Hg2Pt (P4/mmm, no. 123) (uniaxial strain ε = -1.5% along [110]) was studied in r²SCAN, where its average strain perpendicular to the loading direction equals 0.622 %.
Ge3Si (Cm, no. 8) was studied in PET-OMAD-S (machine-learned potential), where its formation energy per atom equals 0.01 eV atom⁻¹.
AsBrSn2 (Amm2, no. 38) (pressure: 1.5 GPa) was studied in rVV10, where its a-axis length equals 4.272 Å, its lattice parameter b equals 4.358 Å, its unit-cell edge length c equals 12.00 Å, its density ρ equals 5.833 g cm⁻³, its average distance from each atom to its closest neighbor equals 2.860 Å and its minimum distance from Sn to its nearest neighbors equals 2.655 Å.
Within GGA-PBEsol, AsCd2Cl (P3m1, no. 156) is found to have a lowest zone-centre optic mode frequency (negative when imaginary) of 30.42 cm^-1.
Within GGA-PBE, NiPtRu3Si5 (P4mm, no. 99) is found to have a volume of 12.8 Å3/atom.
O4TaTi (Cmmm, no. 65) was studied in GGA-PBE, where its net magnetic moment μ equals 0.09 μ_B/atom.
GeO8Si2Sn (P1, no. 1) (uniaxial strain ε = -0.8% along [001]) was studied in GGA-PBE, where its calculated bandgap energy equals 2.99 eV.
GaIn3N4 (C2/m, no. 12) (+1.6% (001) biaxial strain) was studied in GGA-PBEsol, where its distance from gallium to the furthest atom in its first coordination sphere equals 2.329 Å and its lattice strain perpendicular to the (001) planes equals -1.094 %.
rhodium was studied in GGA-PBE, where its electronic DOS in a window of about ±0.2 eV centered on the Fermi energy equals 1.265 states/eV per atom, its average Fermi velocity equals 6.235 10⁵ m/s, its Hill shear modulus equals 150.0 GPa, its Young's modulus (Voigt–Reuss–Hill average) equals 375.4 GPa, its elastic tensor component C11 equals 401.3 GPa and its elastic tensor component C12 equals 176.8 GPa. In the lab, it shows a shear modulus of 147 GPa (fcc, 298 K, annealed), a Young's modulus of 378 GPa (fcc, 293 K, dynamic), a C11 of 413 GPa (fcc, 300 K) and a C12 of 194 GPa (single crystal).
RhPtPb4 (Cmme) (+1% uniaxial strain along [100]) was studied in MACE-MPA-0 (machine-learned potential), where its volume equals 23.8 Å3/atom.
Within LDA, B2AsSb (P-4m2) (-1% biaxial strain in the (001) plane) is found to have a lowest zone-centre optic mode frequency (negative when imaginary) of 154.4 cm^-1.
Ba2AuInCl8 (P4mm) was studied in GGA-PBE (remark: doubtful: it includes the strain energy of another functional's geometry), where its formation energy per atom equals -1.56 eV atom⁻¹.